Crystal	Symmetry	Case	Functional	Remark	Result
Ti54Si36C10 in the amorphous state	-	melted and then quenched	GGA-PBEsol	some light atoms bonded to each other; a learned potential made the glass	representative C-to-nearest-C distance 3.18 Å; typical interatomic distance from carbon to the closest silicon 2.86 Å; typical interatomic distance from carbon to the closest titanium 2.05 Å; representative Si-to-nearest-Si distance 2.48 Å; typical interatomic distance from silicon to the closest titanium 2.51 Å; representative Ti-to-nearest-Ti distance 2.76 Å
Ta72Si18C10 in the amorphous state	-	melted and then quenched	GGA-PBEsol	a learned potential made the glass	representative C-to-nearest-C distance 3.34 Å; typical interatomic distance from carbon to the closest silicon 3.28 Å; typical interatomic distance from carbon to the closest tantalum 2.11 Å; representative Si-to-nearest-Si distance 2.92 Å; typical interatomic distance from silicon to the closest tantalum 2.54 Å; representative Ta-to-nearest-Ta distance 2.76 Å
CoSi2	Fm-3m, #225	randomly placed interstitial C atoms, 2.9 per 100 lattice sites, begun near sites of Co, with those atoms pushed between the sites instead	GGA-PBEsol	-	typical spacing from one carbon atom to the closest other carbon atom 5.19 Å; typical distance d(C–Co) to the closest Co atom 3.19 Å; typical distance d(C–Si) to the closest Si atom 1.95 Å; typical spacing from one cobalt atom to the closest other cobalt atom 3.63 Å; typical distance d(Co–Si) to the closest Si atom 2.24 Å; typical spacing from one silicon atom to the closest other silicon atom 2.58 Å